DFT results

Formula  Symmetry  Case  Functional  Remark  Result
monoclinic hafnium oxide  -  nitrogen substitutional on oxygen neighboring an oxygen vacancy defect, most stable configuration on the diffusion path  DFT (r2SCAN)  a rival form or path lies close; not checked against measurements  lowest principal value of the elastic dipole (positive if it expands the crystal) (charge +1, Fermi level at the valence band top) -3.0 eV; middle principal value of the elastic dipole (positive if it expands the crystal) (charge +1, Fermi level at the valence band top) 2.2 eV; highest principal value of the elastic dipole (positive if it expands the crystal) (charge +1, Fermi level at the valence band top) 3.6 eV
SrTiO3(001) (tetragonal phase, TiO2 termination, no adsorbates)  -  etch step *TiF + HF(g) → *TiF-F + H (on 1 O) (HF splitting its H-F bond; once the site has reacted with 1 HF), in-plane supercell area: 1.21 nm2  rev-vdW-DF2//r2SCAN+rVV10  not checked against measurements; a barrierless path may exist; a higher saddle may lie on the way; a lower path may exist; a surface atom is also pulled from its site  activation barrier (from the adsorbed state) 0.96 eV; transition-state energy (relative to the separated reactants) 0.09 eV; reverse barrier 0.84 eV
an adatom of Au on free-standing monolayer SnO  -  -  hybrid DFT (HSE06)  not checked against measurements  formation energy when neutral (from fcc Au) 1.60 eV
the transition state for diffusion of H into the Si-terminated tetragonal MoSi2(112) surface  -  the most weakly bound atom of an adsorbed layer of 9.7 H atoms/nm² (8 per cell), with the others left on the surface, between its most stable site on the surface and that up to 2.15 Å deep  rev-vdW-DF2  -  largest displacement of a host atom (in the cell, from all its H atoms together) 0.52 Å; strain energy of the host lattice (in the cell, from all its H atoms together) 1.13 eV
NH2 adsorbed on Mo(321)  -  periodic surface cell of 1.11 square nanometres  optB88-vdW//rev-vdW-DF2  -  mean formation energy per adsorbate (0.9 per nm², against NH3(g) and H2(g)) -1.75 eV; mean formation energy per adsorbate (3.6 per nm², against NH3(g) and H2(g)) -1.67 eV; mean formation energy per adsorbate (5.4 per nm², against NH3(g) and H2(g)) -1.52 eV; mean formation energy per adsorbate (7.2 per nm², against NH3(g) and H2(g)) -1.42 eV; mean formation energy per adsorbate (9.0 per nm², against NH3(g) and H2(g)) -1.29 eV; mean formation energy per adsorbate (10.8 per nm², against NH3(g) and H2(g)) -1.12 eV
NiAl  Pm-3m  H trapped at a vacancy of Ni  RPBE on rescaled r2SCAN geometries  not checked against measurements  log10 of the vacancies per host atom needed to trap half of the H (100 °C) -5.2; log10 of the vacancies per host atom needed to trap half of the H (400 °C) -3.1; log10 of the vacancies per host atom needed to trap half of the H (800 °C) -2.1
supported Ru_4 cluster on bare TiC(100)  -  lowest in energy among the flat-lying isomers  r2SCAN+rVV10  -  shortest Ru-Ru distance within the cluster 2.39 Å; shortest distance to a surface C atom 1.93 Å; net Bader charge on the cluster -0.05 e; net Hirshfeld spin moment on the cluster 5.2 μB; adhesion energy against the free cluster frozen in this shape (positive if bound) 11.06 eV
bare cubic TaN(100), distorted  -  C atom (in C2H6N; bonded to 3 H and N; one of 2 alike) of reacted SiMe3(NMe2) (split into C3H9Si (on N) and C2H6N (on Ta)), coverage 0.65 per nm²  r2SCAN+rVV10  the thin slab distorts; the surface is metastable, as it has a lower form; other products may be lower  shortest bond length C-H 1.09 Å; longest bond length C-H 1.12 Å; bond length C-N 1.45 Å; height above the adsorbate-free surface's top heavy atom 2.2 Å
gaseous c-C4F7⁻  -  singlet, anion of: heptafluorocyclobutyl radical  ωB97X-D3(BJ)  -  shortest C-F bond length 1.367 Å; longest C-F bond length 1.411 Å; shortest C-C bond length 1.417 Å; longest C-C bond length 1.535 Å
surface reaction OC(O)CC(O)CF2O_ads → CF2C(O)CC(O)O_ads + O_ads on single-crystal Cu(111)  -  -  harmonic transition-state theory on RPBE//rev-vdW-DF2  -  log10 of the forward rate constant in s⁻¹ (200 °C) -0.7; log10 of the forward rate constant in s⁻¹ (300 °C) 1.7; log10 of the forward rate constant in s⁻¹ (400 °C) 3.4; log10 of the backward rate constant in s⁻¹ (300 °C, per site at unit coverages) 9.7
cyclo[CCCH2CH2CCHCH2CH](ads) + O(ads) → cyclo[CCCH2CHCCHCH2CH](ads) + OH(ads) on Ir(111)  -  -  r2SCAN+rVV10//rev-vdW-DF2  the same calculation in rev-vdW-DF2 missed its lab check; the barrier may be too low, as DFT didn't follow the whole path  activation barrier from the separately adsorbed reactants 1.61 eV
zircon-type hafnium silicate  -  hafnium vacancy defect, charge -1, spin 1/2, about C1 symmetry, nucleus: Si with 4 O at 1.63 Å, 3.45 Å from the atom with the most spin  PBEsol on HSE06 geometries  this charge is never the stable one  net spin on the atom (in its Voronoi cell) 0.000 electrons